Computed values

## Li2TaNbO6 (R3), substitutional Ti impurity at the Ta site (Ti_Ta)
r2SCAN with HSE06 band edges results
number of unpaired electrons in the +1 charge state: 0.00

## perovskite PrScO3(001)/cubic PbS(110) stack
r2SCAN+rVV10 with HSE06 band edges results
remark: 4f levels left out; this method missed its lab check
barrier height for electrons going from the substrate to the film: 3.62 eV

## Y2Mn5Co12 (R-3m)
r2SCAN + spin-orbit coupling results
magnetocrystalline anisotropy coefficient: 0.64 MJ/m³
magnetocrystalline anisotropy (MCA): 0.060 meV per magnetic atom
μ₀H_K: 0.98 T
hardness parameter κ: 0.55
BH_max limit: 537 kJ/m³

## Zr2MoCo (P4/mmm)
r2SCAN + spin-orbit coupling results
magnetocrystalline anisotropy coefficient: -0.080 MJ/m³
magnetocrystalline anisotropy (MCA): -0.035 meV per magnetic atom

## SrFeF6 (P-1)
r2SCAN + spin-orbit coupling results
iron orbital moment m_orb for the [−0.49 0.93 1] spin direction: -0.005 μ_B
iron orbital moment m_orb for the [1 −0.23 0.85] spin direction: 0.004 μ_B

## B6P (R-3m), substitutional C impurity at the P site (C_P)
DFT-HSE06 results
trap level Et − Ev (0/-): 0.14 eV
trap depth Ec − Et (0/-): 3.08 eV

## ZnBeTe2 (Pmn21)
r2SCAN + spin-orbit coupling results
undoped electrical conductivity over relaxation time at 900 K: 2.3e-05 ×10¹⁸ per Ω m s

## La2Co2P2N (C2/m)
r2SCAN + spin-orbit coupling results
orbital moment μL of P for b-axis magnetisation: 0.003 μ_B

## MgCd4Te5 (R3m)
r2SCAN+rVV10 and r2SCAN results
hole polaron effective mass: 0.84 m0

## monoclinic TiO (C2/m)
r2SCAN+U results
Ti–O nearest-neighbor distance: 2.00 angstrom

## CaMg3Ir (P21/m)
DFT-r2SCAN results
EFG tensor eigenvalue Vzz for Ir: 14.8 ×10²¹ V/m²
quadrupole asymmetry parameter for iridium: 0.38

## rhombohedral As(0001) on top of SiO2(101) [I-42d]
r2SCAN+rVV10 with HSE06 band edges results
remark: this method failed a lab check: a barrier's change between two metals on one substrate
n-type Schottky barrier: 2.26 eV
p-type Schottky barrier: 5.57 eV

## Co3Ni2Ir2 (C2/m), 193Ir Mössbauer spectrum
DFT-r2SCAN results
nuclear quadrupole splitting of Ir: -1.16 mm/s
EFG tensor eigenvalue Vzz for Ir: -6.74 ×10²¹ V/m²
quadrupole asymmetry parameter for iridium: 0.87

## Mg2MnN2 (C2/m)
r2SCAN + spin-orbit coupling results
orbital moment μL of Mn for b-axis magnetisation: -0.010 μ_B
orbital moment μL of Mn with magnetisation parallel to [3 0 −4]: 0.004 μ_B

## Sb–Te–Se glass (27 at.% Sb, 35 at.% Te and 38 at.% Se)
DFT-r2SCAN results
low-frequency dielectric constant: 28.383

## Ga4TiO8 (C2/m), Cl on O's site, site 4i at 0.44 0 0.08, in the growth that favours it most
r2SCAN with HSE06 band edges results
remark: further charges may be stable
ΔHf (EF = E_VBM + Eg/2): -0.39 eV

## KVO2(SO4) (P212121), at 300 kelvin
DFT-r2SCAN results
single-grain lattice thermal conductivity κl (a axis, 100 nm grain): 1.5 W/mK

## cubic GaSb(100)/tetragonal ZnSnAs2(100) stack, fit 3
r2SCAN+rVV10 results
remark: not checked against measurements
barrier height for holes going from the film to the substrate: 0.40 eV
barrier height for electrons going from the substrate to the film: 0.42 eV

## LaIrPdSi2 (I-4m2), 193Ir Mössbauer spectrum
DFT-r2SCAN results
nuclear quadrupole splitting of Ir: -2.30 mm/s
EFG tensor eigenvalue Vzz for Ir: -14.9 ×10²¹ V/m²
quadrupole asymmetry parameter for iridium: 0.00

## ScIrGa2 (P21/m), 193Ir Mössbauer spectrum
DFT-r2SCAN results
nuclear quadrupole splitting of Ir: 2.04 mm/s
EFG tensor eigenvalue Vzz for Ir: 13.0 ×10²¹ V/m²
quadrupole asymmetry parameter for iridium: 0.32

## Sr3In5 (Cmcm), holes
r2SCAN + spin-orbit coupling results
remark: The undoped crystal's own electrons and holes change the coefficient by 10 μV/K or more up to 10²¹ per cm³ at 300 K, up to 10²¹ at 600 K and up to 10²¹ at 900 K, and the second set's often at heavier doping and lower temperature too. Those values hang on the overlap, and on giving electrons and holes the same relaxation time. r2SCAN can close a real gap. HSE06 gives these bands no gap
max. power factor/τ (T = 300 K): 0.29 ×10¹⁰ W/(m K² s)
max. power factor/τ (T = 600 K): 1.9 ×10¹⁰ W/(m K² s)

## Gd4PtCd (F-43m)
DFT-r2SCAN results
EFG tensor eigenvalue Vzz for Pt: 36.4 ×10²¹ V/m²
quadrupole asymmetry parameter for platinum: 0.24

## MnRhAs2 (Pmn21)
r2SCAN + spin-orbit coupling results
magnetocrystalline anisotropy coefficient: 0.29 MJ/m³
magnetocrystalline anisotropy (MCA): 0.12 meV per magnetic atom
μ₀H_K: 1.2 T
hardness parameter κ: 0.98
BH_max limit: 76 kJ/m³

## Rb2SnAs2 (Ibam)
r2SCAN + spin-orbit coupling results
remark: The undoped crystal's own electrons and holes change the coefficient by 10 μV/K or more up to 10¹⁸ per cm³ at 900 K, and the second set's often at heavier doping and lower temperature too. Those values hang on the gap, and on giving electrons and holes the same relaxation time. r2SCAN usually makes a gap too narrow. HSE06 gives these bands a gap of 1.59 eV
intrinsic Sbb(600 K): -140 μV K⁻¹
Seebeck coefficient Sc of the undoped material at 600 K: -465 μV K⁻¹

## Sc3Ir3Ge2Si (P-62m)
DFT-r2SCAN results
EFG tensor eigenvalue Vzz for Ir: 10.2 ×10²¹ V/m²
quadrupole asymmetry parameter for iridium: 0.16

## Hf7TiO16 (P1), substitutional Nb impurity at the Hf site (Nb_Hf), crystallographic site 1a located at 0.48, 0.48, 0.5
r2SCAN with HSE06 band edges results
remark: further charges may be stable
classical energy barrier for hole capture by multiphonon emission at charge 0: 4.65 eV

## alpha-Bi2O3 (P21/c), substitutional Pb impurity at the Bi site (Pb_Bi), 4e site, x = 0.02, y = 0.18, z = 0.36, in the growth limit that most favours the defect
r2SCAN with HSE06 band edges results
formation energy in the +1 charge state with the Fermi level at the valence band maximum: -0.09 eV

## YVO3 (P21/c)
r2SCAN+U results
bulk elastic modulus: 199 GPa

## I4/mcm Mo5Si3(100) on I-42d SiO2(001)
r2SCAN+rVV10 results
remark: this method failed a lab check: work of separation
ideal work of separation (W_sep): 1.13 J/m²

## RaMg2OsH8 (P42/mmc)
DFT-r2SCAN results
EFG tensor eigenvalue Vzz for Os: -16.6 ×10²¹ V/m²
quadrupole asymmetry parameter for osmium: 0.00
absolute value of eQV_zz/h at the osmium nucleus: 345 MHz
max. NQR freq. (Os): 173 MHz

## Fe2Pt5Ge (Pbam)
DFT-r2SCAN results
quadrupole asymmetry parameter for iron: 0.04

## InS (R3m)
r2SCAN + spin-orbit coupling results
undoped electrical conductivity over relaxation time at 600 K: 2.3e-05 ×10¹⁸ per Ω m s